First-principles data

Formula, Space group, System, Theory, Remark, Result
Sb substituting for Si at the coincidence interface of tetragonal MoSi2(110) with Si-terminated 3C-SiC(111), -, "solute on an Si site, 1.0 Å from the interface, 0.71 nm²/solute, 4:9 matched surface cells, rotated 0.1°, SiC strained by -2%/-2.3%", DFT-r2SCAN, "not checked against measurements; an idealized interface, with no sites tried inside the SiC", segregation energy from a substitutional site in bulk MoSi2 (negative if bound) -1.11 eV
non-crystalline SiO₂ with 4.1 surface OH groups per square nanometer, -, "bis(ethylcyclopentadienyl)ruthenium adsorbed on a full inhibitor layer of dichlorodimethylsilane (bound by SiMe2Cl2 + H* → SiC2H6Cl* + HCl; 2.8 per nm²), less one molecule per cell,, cell footprint 1.45 nm², gas pressure set to 10 Pa", transition-state theory on HSE06-D3(BJ)//r²SCAN+rVV10, not checked against measurements; one patch of a glass that a learned potential made; the slab has a lower form; with estimated vibrations, "log10 of the equilibrium fractional coverage by the intact molecule, ignoring reactions (250 °C) -6.2"
the gas-phase reaction TiCp(OiPr)3 → TiCp(OiPr)2 + OiPr, -, -, a collision-limit estimate on PBE0-D3(BJ), not checked against measurements, log10 of an upper bound on the high-pressure rate constant in s⁻¹ (200 °C) -17.6; log10 of an upper bound on the high-pressure rate constant in s⁻¹ (300 °C) -11.0; log10 of an upper bound on the high-pressure rate constant in s⁻¹ (400 °C) -6.4
amorphous SiCN:H with a hydrogen content of 39 at.% (simulation cell Si₃₆N₂₂C₂₈H₅₄), -, "reaction Si-H + NH3 → Si-NH2 + H2 of one molecule with one Si-H bond, at one 1.49 Å bond picked for a low transition state, with the attacked Si bonded to 1 H, 1 N and 2 C, and the leaving H to 1 Si, in the product", r²SCAN+rVV10, the glass is a bond-switching model, Bader charge of the attacked Si 2.96 e; Bader charge of the molecule's N -1.60 e
amorphous indium gallium zinc oxide with an atomic ratio of In:Ga:Zn = 1:2:1, -, "In atom (neighbours O at 2.03, 2.06, 2.08 and 2.12 Å; nearest metal Zn at 3.11 Å; 2.55 Å from the defect) at an O vacancy (charge +1; the missing O was bonded to 1 In, 1 Ga and 1 Zn; nearest metals Ga at 1.9 Å, Zn at 2.3 Å, In at 2.5 Å, Ga at 3.2 Å and Zn at 3.2 Å)", LAK on r²SCAN geometries, a learned potential made the glass; this form is never the stable one in HSE06, net s spin on the atom (in its PAW sphere) 0.007 electrons; net p spin on the atom (in its PAW sphere) 0.001 electrons; net d spin on the atom (in its PAW sphere) 0.002 electrons
"Si(OSiH₃)₂(CH₃)–OSiH₃ + H₂F₃⁻(aq) (Si–O cleavage, low-k SiCOH cluster model)", -, "3 added explicit waters, c(etchant) = 1 mol/L, along the associative path", PBE0-D3(BJ)/SMD//B3LYP-D4, this method missed its lab check, "Gibbs energy of the reactant complex relative to the separated reactants (25 °C) 34.7 kJ/mol; Gibbs energy of the first transition state relative to the separated reactants (Si-F forms, 25 °C) 76.1 kJ/mol; Gibbs energy of the intermediate relative to the separated reactants (adduct, 25 °C) 67.4 kJ/mol; Gibbs energy of the product complex relative to the separated reactants (25 °C) 31.9 kJ/mol"
gas-phase reaction AlCl2(NEtMe) → AlCl2 + NEtMe, -, -, PBE0-D3(BJ), not checked against measurements, bond dissociation enthalpy at 298 K 365.5 kJ/mol; reaction entropy at 298 K and 1 bar 187 J/(mol K)
gas-phase ion-pair formation e⁻ + Fe(CO)3(CNMe) → Fe(CO)2(CNMe)⁻ + CO⁺ + e⁻, -, CNMe: methyl isocyanide, B2GP-PLYP-D3(BJ)//ωB97X-D3(BJ), not checked against measurements; the double hybrid and the other functionals disagree; a ground state's spin is unsure; spin-contaminated; an electronic state is unsure, thermochemical threshold energy at 0 K 15.18 eV
amorphous indium gallium zinc oxide with an atomic ratio of In:Ga:Zn = 2:1:2, -, "O atom (bonded to 2 In and 2 Zn; 3.67 Å from the defect) (the lower in coupling of 2 such) at interstitial H (charge -1; as H on metal; nearest metals Zn at 1.6 Å, In at 2.0 Å, Zn at 2.8 Å, Zn at 3.5 Å and Zn at 3.6 Å)", LAK on r²SCAN geometries, "such values missed their lab check; a learned potential made the glass; usually not the lowest form at this charge; the sign means little, as η is near 1", quadrupole coupling C_Q of ¹⁷O 2.36 MHz
otherwise bromine-terminated Si(001) 2x1 surface, -, "reaction SiH2Cl2(g) → SiHCl2* + H* (dissociative adsorption) at the two atoms of one dimer (bare Si and bare Si), surface supercell of 2.36 nm²", HSE06-D3(BJ)//r²SCAN+rVV10 with a ωB97M-V cluster correction, not checked against measurements, adsorption energy before reaction (negative if bound) -0.83 eV; reaction energy (from the separated reactants to the product) -2.29 eV
amorphous indium gallium zinc oxide with an atomic ratio of In:Ga:Zn = 1:1:4, -, "Zn atom (bonded to 5 O at 1.95 to 2.38 Å), undefected host, quenched structure no. 3", LAK on r²SCAN geometries, such values missed their lab check; a learned potential made the glass, quadrupole coupling C_Q of ⁶⁷Zn 22.9 MHz
single Cu adatom at a B-type step on Cu(111) with Sb in every other edge site, -, -, RPBE, "the adatom is metastable, as it's lower once it enters or rearranges the surface; the added element's arrangement is assumed", energy at the step's foot relative to the terrace -0.328 eV
the gas-phase dissociative ionization e⁻ + TeCl(OEt) → TeCl⁺ + OEt + 2 e⁻, -, -, ωB97M-V//ωB97X-D3(BJ), not checked against measurements; a structure keeps a stray imaginary mode, thermochemical threshold energy at 0 K 11.03 eV
amorphous InGaZnO4 of low density (5.24 g/cm³), -, "O atom (bonded to 1 In, 1 Ga and 1 Zn; 3.17 Å from the defect) at interstitial H (charge -1; as H on metal; nearest metals Ga at 1.5 Å, Ga at 2.8 Å, Zn at 3.0 Å, Ga at 3.1 Å and Zn at 3.7 Å)", DFT-r2SCAN, such values missed their lab check; a learned potential made the glass; usually not the lowest form at this charge, quadrupole coupling C_Q of ¹⁷O 4.32 MHz; field-gradient asymmetry η 0.61
CHOH(ads) on the mixed Sc–Si termination of ScSi(010) (unit cell edges c < a < b), -, -, rev-vdW-DF2, this method missed its lab check, "formation energy (against CH4(g), H2O(g) and H2(g)) 1.64 eV"
CuAl2, I4/mcm, "F-O pair (interstitial F and interstitial O), θ phase structure, 96-site supercell, 2.94 Å apart, sharing no host neighbours, F beside 2 Al, O beside 4 Al", PBEsol on rescaled r²SCAN geometries, not checked against measurements, binding energy (positive if they attract) 0.288 eV
two-atom system of uncharged Ar and Mo in free space, -, "lowest electronic state found, classical scattering, repulsive part of the potential, vs. center-of-mass energy", scalar-relativistic ωB97M-V, not checked against measurements, momentum-transfer cross section (at 100 eV) 4.10 Å²; momentum-transfer cross section (at 300 eV) 2.46 Å²; momentum-transfer cross section (at 1000 eV) 1.26 Å²; momentum-transfer cross section (at 3000 eV) 0.606 Å²
two-atom system of uncharged Ar and Fe in free space, -, "energies in the center-of-mass system, collision at zero impact parameter, lowest state found", scalar-relativistic ωB97M-V, not checked against measurements, distance of closest approach (at 1 eV) 2.208 Å; distance of closest approach (at 3 eV) 1.824 Å; distance of closest approach (at 10 eV) 1.492 Å; distance of closest approach (at 30 eV) 1.209 Å; distance of closest approach (at 100 eV) 0.909 Å; distance of closest approach (at 300 eV) 0.694 Å
Σ19 (32-50) twin boundary in WC-type MoP, -, -, PBEsol + Landauer transport, the same calculation in r2SCAN missed its lab check on pure metals' clean boundaries, specific resistance 2.48 fΩ m²; mean electron reflection probability 60.6 %; Landauer conductance per area 0.2444 ×10¹⁵ S/m²
amorphous SiBCN with 8% H (modelled as Si28B24N54C8H10), -, "reaction B-C + NH3 → B-NH2 + H-C of one molecule with one B-C bond, at one 1.64 Å bond picked for a low transition state and for a low product, with the attacked B bonded to 1 N and 2 C, and the leaving C to 2 B and 2 Si at angles of 91°, 117° and 121° to the bond", transition-state theory on r²SCAN+rVV10, not checked against measurements; the glass is a bond-switching model; this glass's gap and easiest reactions may be those of defects; may be several orders of magnitude too high; no tunnelling or back reaction, "log10 of the rate constant in s⁻¹ (once the molecule is beside the bond, 25 °C) -3.5; log10 of the rate per bond in s⁻¹ (in equilibrium with the gas at 1 bar, 25 °C) -3.5"
"Pt/β-Si₃N₄(0001) (single adatom, clean surface)", -, -, DFT-PBEsol, "the same calculation in r2SCAN+rVV10 missed its lab check on metal adatoms; the surface is metastable, as it has a lower form", adsorption energy from the free atom (negative if bound) -6.091 eV
dissociation of adsorbed RuF₃ into adsorbed RuF₂ and F on Ru(0001), -, -, harmonic transition-state theory on RPBE//rev-vdW-DF2, -, "log10 of the forward rate constant in s⁻¹ (200 °C) 10.0; log10 of the forward rate constant in s⁻¹ (300 °C) 10.6; log10 of the forward rate constant in s⁻¹ (400 °C) 11.0; log10 of the backward rate constant in s⁻¹ (300 °C, per site at unit coverages) 9.3"
ζ-Nb₂O₅, -, "H on the O site (HO), 8f position, CN = 2 (Nb), average neighbour distance 1.94 Å", DFT-HSE06, this method missed its lab check on levels, zero phonon line (hole capture at charge 0) 3.68 eV; relaxation energy (hole capture at charge 0) 0.90 eV; mean phonon energy (hole capture at charge 0) 92 meV; lower bound on the Huang Rhys factor (hole capture at charge 0) 9.8; classical barrier to nonradiative capture (hole capture at charge 0) 2.15 eV; emission peak if radiative (hole capture at charge 0) 2.78 eV
2H-MoSe₂, -, Hf on the Mo site (HfMo), DFT-HSE06, -, "distance from the Hf atom to its nearest neighbour, Se (charge 0) 2.59 Å; displacement of the Hf atom from the lattice site (charge 0) 0.02 Å; distance from the Hf atom to its nearest neighbour, Se (charge -1) 2.60 Å; displacement of the Hf atom from the lattice site (charge -1) 0.04 Å; distance from the Hf atom to its nearest neighbour, Se (charge -2) 2.60 Å; displacement of the Hf atom from the lattice site (charge -2) 0.00 Å"